| Crystal | Space group | Case | Method | Result |
|---|---|---|---|---|
| orthorhombic Ir2Si | Pnma | V_Ir⁰, 4c position, (x, y, z) = (0.02, 0.25, 0.2), iridium-rich environment | r2SCAN meta-GGA | formation energy without structural relaxation 1.21 eV; Δμ_tot 0.0 μB |
| gamma-ZrNiH3 | - | V_Zr⁰, Zr-rich regime | r2SCAN meta-GGA | formation energy without structural relaxation 3.94 eV |
| orthorhombic Zr3ZnN | Cmcm | V_Zn⁰, Zn-rich regime | r2SCAN meta-GGA | formation energy without structural relaxation 2.20 eV; Δμ_tot 0.0 μB |
| monoclinic Ca7Ge2NbN9 | P21/m | V_N⁰, 2e site (0.23, 0.25, 0.74), under N-rich conditions | r2SCAN meta-GGA | formation energy without structural relaxation 3.04 eV; Δμ_tot 1 μB |